Simulation summary

trigonal Li4Ni5Al9 (#164) by GGA-PBEsol → formation energy -0.50 eV per atom
hexagonal LuNbN2 (#194) by r²SCAN → ratio of the best direction's lattice thermal conductivity to the worst's at 300 K by the Boltzmann equation in r2SCAN 2.61, lattice thermal conductivity in its worst direction at 300 K by the Boltzmann equation in r2SCAN 32.19 W/(m K), mean width of the phonons, as a share of their frequency, at 300 K by the Boltzmann equation in r2SCAN 0.4 %, lattice thermal conductivity in its best direction at 300 K by the Boltzmann equation in r2SCAN 84.03 W/(m K), free path beyond which half of the heat is carried at 300 K by the Boltzmann equation in r2SCAN 135.8 nm, mean lattice thermal conductivity with one isotope of each element at 300 K by the Boltzmann equation in r2SCAN 66.98 W/(m K)
monoclinic calcium metaniobate (#12) by r²SCAN+rVV10 → lowest optical vibration 146 cm⁻¹, highest vibration at Γ, with the longitudinal shift 900 cm⁻¹, total width of the hyperbolic ranges 597 cm⁻¹
monoclinic ordered Sr0.5Ca0.5ZrO3 (#11) by r²SCAN → electronic permittivity 4.26, lowest optical vibration at Γ 92 cm⁻¹, highest vibration at Γ, with the longitudinal shift 778 cm⁻¹, mean frequency of the polar vibrations 136 cm⁻¹
KLi(NO3)2 (P-4) by r²SCAN → volume 14.4 Å³ per atom
orthorhombic LiNiH3 (#65) by r²SCAN → volume 7.3 Å³ per atom
tetragonal SrAu3Ge (#129) by r²SCAN → width of the hyperbolic range of photon energy 0.00 eV, chroma C* 7, lightness L* 82, redness a* -2, yellowness b* 7, least plasma energy over polarisations 4.91 eV
hexagonal CsInO2 (#194) by r²SCAN → volume 17.0 Å³ per atom